First-principles data

Zr₅RuFe₄(110) surface (space group P4/mmm, tetragonal) (t_film = 8.9 Å) was studied in MACE-MPA-0 (machine-learned potential), where its γ_surf equals 1.80 J m⁻².
Within HSE06, AgCu₃In(001) surface (space group P-1, triclinic) (t_film = 6.1 Å) (remark: doubtful: it includes the strain energy of another functional's geometry) is found to have a γ_surf of 0.96 J m⁻².
Cs₂MoOF₅(100) surface (space group I4mm, tetragonal) (t_film = 12.9 Å) was studied in PBEsol, where its γ_surf equals 0.12 J m⁻².
Rh₅Co(10-10) surface (space group P-3m1, trigonal) (t_film = 6.9 Å) was studied in PET-OMat-S (machine-learned potential), where its γ_surf equals 2.27 J m⁻².
BaCu(11-20) surface (space group R-3m, rhombohedral) (t_film = 4.4 Å) was studied in PBEsol, where its γ_surf equals 0.58 J m⁻².
Within r2SCAN, CrCu₈(001) surface (space group I4/mmm, tetragonal) (t_film = 5.4 Å) is found to have a γ_surf of 1.69 J m⁻².
MoGe₂O₆(001) surface (space group C2/c, monoclinic) (t_film = 7.9 Å) was studied in HSE06 (remark: doubtful: it includes the strain energy of another functional's geometry), where its γ_surf equals 0.89 J m⁻².
Within PBEsol, CaIrO₃(110) surface (space group Cmcm, orthorhombic) (t_film = 9.0 Å) is found to have a γ_surf of 1.60 J m⁻².
Within PBEsol, Au₂Ag(001) surface (space group I4/mmm, tetragonal) (t_film = 12.3 Å) is found to have a γ_surf of 1.07 J m⁻².
Within HSE06, Ra₂MgF₆(100) surface (space group I4/mmm, tetragonal) (t_film = 4.1 Å) is found to have a γ_surf of 0.35 J m⁻².
Within PET-MAD-S 1.6 (machine-learned potential), WRh(100) surface (space group Pmma, orthorhombic) (t_film = 8.8 Å) is found to have a γ_surf of 2.79 J m⁻².
Within HSE06, Y₄Au₃Zn(110) surface (space group P4/mmm, tetragonal) (t_film = 5.0 Å) (remark: doubtful: it includes the strain energy of another functional's geometry) is found to have a γ_surf of 1.10 J m⁻².
TlTaF₆(11-20) surface (space group R-3m, rhombohedral) (t_film = 7.8 Å) was studied in HSE06 (remark: doubtful: it includes the strain energy of another functional's geometry), where its γ_surf equals 0.04 J m⁻².
Within r²SCAN+D3(BJ)-ATM, BiPO₄(100) surface (space group Cmcm, orthorhombic) (t_film = 7.0 Å) is found to have a γ_surf of 0.57 J m⁻².
Within PBEsol, SrRuSb₂(100) surface (space group P4/nmm, tetragonal) (t_film = 4.4 Å) is found to have a γ_surf of 0.84 J m⁻².
The (311) surface of Pd (space group Fm-3m) (8.2 Å film) was studied in MEAM (force field), where its γ_surf equals 1.73 J m⁻². In experiments on Pd (fcc, Fm-3m), the mean surface energy is 2.1 J/m².
The (110) surface of TaO (space group Pm-3m) (12.8 Å film) was studied in HSE06 (remark: doubtful: it includes the strain energy of another functional's geometry), where its γ_surf equals 2.93 J m⁻².
LaHfGe₃(11-20) surface (space group P6₃/mmc, hexagonal) (t_film = 12.8 Å) was studied in r²SCAN+SOC (remark: doubtful: it includes the strain energy of another functional's geometry), where its γ_surf equals 1.34 J m⁻².
Within SevenNet-l3i5 (machine-learned potential), NiCuAl(010) surface (space group Cmcm, orthorhombic) (t_film = 17.6 Å) is found to have a γ_surf of 1.80 J m⁻².
Within LDA, the (100) surface of NiSi2P3 (space group Imm2) (7.0 Å film) (remark: doubtful: it includes the strain energy of another functional's geometry) is found to have a γ_surf of 1.16 J m⁻².
Within PBEsol, the (110) surface of Au4Al3 (space group I4/mmm) (9.8 Å film) is found to have a γ_surf of 0.81 J m⁻².
Ag₂Cu₇(11-20) surface (space group P-31m, trigonal) (t_film = 4.6 Å) was studied in r2SCAN, where its γ_surf equals 1.44 J m⁻².
Cs₅CuSb₂(11-20) surface (space group R-3m, rhombohedral) (t_film = 9.5 Å) was studied in HSE06, where its γ_surf equals 0.25 J m⁻².
V₃Cr(110) surface (space group P4/mmm, tetragonal) (t_film = 4.1 Å) was studied in PET-OMat-S (machine-learned potential), where its γ_surf equals 2.60 J m⁻².
TiMoN(110) surface (space group I4₁md, tetragonal) (t_film = 7.4 Å) was studied in r2SCAN, where its γ_surf equals 2.87 J m⁻².
The (11-20) surface of Ti4SnPN2 (space group P-6m2) (7.8 Å film) was studied in PBEsol, where its γ_surf equals 1.96 J m⁻².
Within PBEsol, Sc₃Cu₃SiGe₂(10-10) surface (space group P-62m, hexagonal) (t_film = 22.2 Å) is found to have a γ_surf of 1.87 J m⁻².
IrRh(110) surface (space group Pmmn, orthorhombic) (t_film = 11.0 Å) was studied in r2SCAN, where its γ_surf equals 2.43 J m⁻².
Within MEAM (force field), FeCoNi₃(11-20) surface (space group R3m, rhombohedral) (t_film = 8.6 Å) is found to have a γ_surf of 2.08 J m⁻².
Sr₃In₂P₄(001) surface (space group Pnnm, orthorhombic) (t_film = 8.6 Å) was studied in r²SCAN+D4, where its γ_surf equals 0.94 J m⁻².
In₂GaPSb₂(100) surface (space group I-4m2, tetragonal) (t_film = 10.9 Å) was studied in HISS (remark: doubtful: it includes the strain energy of another functional's geometry), where its γ_surf equals 0.57 J m⁻².
Mn₃Ge(10-11) surface (space group P6₃/mmc, hexagonal) (t_film = 9.0 Å) was studied in PET-OMat-S (machine-learned potential), where its γ_surf equals 1.92 J m⁻².